DFT results

RPBE run on hexagonal Co6MgSi2Ge4 (space group P-6m2) (remark: doubtful: it includes the strain energy of another functional's geometry) finished: energy of mixing from MgCo6Ge6 and MgCo6Si6 in the P6/mmm structure = 0.501 meV/atom
r2SCAN meta-GGA run on hexagonal Co6MgSi5Ge (space group P-6m2) (remark: doubtful: the cell and its end members may not have kept one structure) finished: energy of mixing from MgCo6Ge6 and MgCo6Si6 in the P6/mmm structure = 14.31 meV/atom